Calculated properties

Ca2NiAl4Sn2 [I4/mmm]; DFT (r2SCAN); reflectivity at 450 nm: 54 %; reflectivity at 550 nm: 56 %; reflectivity at 633 nm: 50 %; reflectivity at 650 nm: 50 %
CuPt$_{2}$SrSi$_{2}$ [P$\bar{3}$m1, #164]; DFT (r2SCAN); reflectivity at 450 nm: 40 %; reflectivity at 550 nm: 64 %; reflectivity at 633 nm: 65 %; reflectivity at 650 nm: 66 %
RhCaSr$_{3}$ [C222$_{1}$, #20]; r2SCAN+rVV10; reflectivity at 450 nm: 47 %; reflectivity at 550 nm: 52 %; reflectivity at 633 nm: 57 %; reflectivity at 650 nm: 58 %
SnPt$_{6}$Ba$_{2}$B [R$\bar{3}$m, #166]; DFT (r2SCAN); reflectivity at 450 nm: 49 %; reflectivity at 550 nm: 55 %; reflectivity at 633 nm: 55 %; reflectivity at 650 nm: 55 %
LaSr$_{4}$Te$_{5}$ [I4/mmm, #139]; r2SCAN+rVV10; reflectivity at 450 nm: 23 %; reflectivity at 550 nm: 17 %; reflectivity at 633 nm: 15 %; reflectivity at 650 nm: 14 %
RuNiNb [Amm2, #38]; DFT (r2SCAN); reflectivity at 450 nm: 63 %; reflectivity at 550 nm: 63 %; reflectivity at 633 nm: 65 %; reflectivity at 650 nm: 65 %
Al$_{4}$PdY [Cmcm, #63]; DFT (r2SCAN); reflectivity at 450 nm: 60 %; reflectivity at 550 nm: 58 %; reflectivity at 633 nm: 60 %; reflectivity at 650 nm: 60 %
GaIr$_{5}$Sc$_{2}$Si$_{2}$ [P4/mbm, #127]; DFT (r2SCAN); reflectivity at 450 nm: 45 %; reflectivity at 550 nm: 52 %; reflectivity at 633 nm: 56 %; reflectivity at 650 nm: 57 %
Cu$_{4}$Hf$_{3}$Ge$_{2}$ [P$\bar{6}$2m, #189]; DFT (r2SCAN); reflectivity at 450 nm: 51 %; reflectivity at 550 nm: 50 %; reflectivity at 633 nm: 49 %; reflectivity at 650 nm: 49 %
SnGaMg$_{2}$La [I4mm, #107]; DFT (r2SCAN); reflectivity at 450 nm: 53 %; reflectivity at 550 nm: 51 %; reflectivity at 633 nm: 53 %; reflectivity at 650 nm: 53 %
ScCuIn [P-62m]; DFT (r2SCAN); reflectivity at 450 nm: 46 %; reflectivity at 550 nm: 54 %; reflectivity at 633 nm: 55 %; reflectivity at 650 nm: 55 %
Pt$_{2}$CaSb$_{2}$ [P2$_{1}$/m, #11]; DFT (r2SCAN); reflectivity at 450 nm: 40 %; reflectivity at 550 nm: 45 %; reflectivity at 633 nm: 55 %; reflectivity at 650 nm: 57 %
SnAlZn$_{2}$Sr [I4mm, #107]; DFT (r2SCAN); reflectivity at 450 nm: 54 %; reflectivity at 550 nm: 57 %; reflectivity at 633 nm: 52 %; reflectivity at 650 nm: 50 %
SnGa$_{2}$Au$_{4}$Ca [R$\bar{3}$m, #166]; DFT (r2SCAN); reflectivity at 450 nm: 78 %; reflectivity at 550 nm: 73 %; reflectivity at 633 nm: 75 %; reflectivity at 650 nm: 75 %
AlPtHf$_{4}$ [I422, #97]; DFT (r2SCAN); reflectivity at 450 nm: 49 %; reflectivity at 550 nm: 57 %; reflectivity at 633 nm: 62 %; reflectivity at 650 nm: 62 %
Ru$_{4}$Ba$_{2}$Ge$_{3}$As [Amm2, #38]; DFT (r2SCAN); reflectivity at 450 nm: 40 %; reflectivity at 550 nm: 41 %; reflectivity at 633 nm: 38 %; reflectivity at 650 nm: 38 %
LaMgAl3 [I-4m2]; DFT (r2SCAN); reflectivity at 450 nm: 62 %; reflectivity at 550 nm: 57 %; reflectivity at 633 nm: 59 %; reflectivity at 650 nm: 59 %
SnTiHfC [P$\bar{6}$m2, #187]; DFT (r2SCAN); reflectivity at 450 nm: 50 %; reflectivity at 550 nm: 47 %; reflectivity at 633 nm: 47 %; reflectivity at 650 nm: 47 %
Ga$_{8}$Cu$_{4}$Yb [I4/mmm, #139]; DFT (r2SCAN); reflectivity at 450 nm: 71 %; reflectivity at 550 nm: 72 %; reflectivity at 633 nm: 73 %; reflectivity at 650 nm: 73 %
ordered La$_{3}$AsTe$_{1.5}$S$_{0.5}$ [C2/m, #12]; r2SCAN+rVV10; reflectivity at 450 nm: 26 %; reflectivity at 550 nm: 23 %; reflectivity at 633 nm: 15 %; reflectivity at 650 nm: 13 %
TlRb$_{4}$Br$_{6}$ [P4/mnc, #128]; r2SCAN+rVV10; reflectivity at 450 nm: 7 %; reflectivity at 550 nm: 11 %; reflectivity at 633 nm: 24 %; reflectivity at 650 nm: 24 %
Pd$_{2}$La$_{2}$Ge [Immm, #71]; DFT (r2SCAN); reflectivity at 450 nm: 46 %; reflectivity at 550 nm: 50 %; reflectivity at 633 nm: 50 %; reflectivity at 650 nm: 50 %
Ga$_{2}$AuPd$_{6}$ [Fmmm, #69]; DFT (r2SCAN); reflectivity at 450 nm: 51 %; reflectivity at 550 nm: 57 %; reflectivity at 633 nm: 62 %; reflectivity at 650 nm: 63 %
Rh$_{3}$Y$_{2}$Ge [R$\bar{3}$m, #166]; DFT (r2SCAN); reflectivity at 450 nm: 59 %; reflectivity at 550 nm: 59 %; reflectivity at 633 nm: 60 %; reflectivity at 650 nm: 60 %
InRuLa$_{3}$ [P6$_{3}$/mmc, #194]; DFT (r2SCAN); reflectivity at 450 nm: 48 %; reflectivity at 550 nm: 49 %; reflectivity at 633 nm: 56 %; reflectivity at 650 nm: 58 %
Al$_{7}$Cu$_{5}$Ca [Imm2, #44]; DFT (r2SCAN); reflectivity at 450 nm: 66 %; reflectivity at 550 nm: 63 %; reflectivity at 633 nm: 62 %; reflectivity at 650 nm: 62 %
VAg$_{2}$Se$_{4}$ [P$\bar{4}$2m, #111]; r2SCAN+rVV10; reflectivity at 450 nm: 25 %; reflectivity at 550 nm: 27 %; reflectivity at 633 nm: 29 %; reflectivity at 650 nm: 31 %
ordered SrGa$_{1.5}$Al$_{0.5}$ [Fmmm, #69]; DFT (r2SCAN); reflectivity at 450 nm: 38 %; reflectivity at 550 nm: 37 %; reflectivity at 633 nm: 53 %; reflectivity at 650 nm: 53 %
Zr$_{2}$ScSb$_{2}$ [P4/mbm, #127]; DFT (r2SCAN); reflectivity at 450 nm: 44 %; reflectivity at 550 nm: 46 %; reflectivity at 633 nm: 52 %; reflectivity at 650 nm: 52 %
Ir$_{4}$RhNb$_{5}$ [P4/mmm, #123]; DFT (r2SCAN); reflectivity at 450 nm: 62 %; reflectivity at 550 nm: 58 %; reflectivity at 633 nm: 54 %; reflectivity at 650 nm: 53 %
SmRuGe [Pnma]; DFT (r2SCAN); reflectivity at 450 nm: 48 %; reflectivity at 550 nm: 43 %; reflectivity at 633 nm: 49 %; reflectivity at 650 nm: 51 %
Y$_{8}$PSe$_{4}$S$_{3}$ [R$\bar{3}$m, #166]; DFT (r2SCAN); reflectivity at 450 nm: 14 %; reflectivity at 550 nm: 51 %; reflectivity at 633 nm: 67 %; reflectivity at 650 nm: 69 %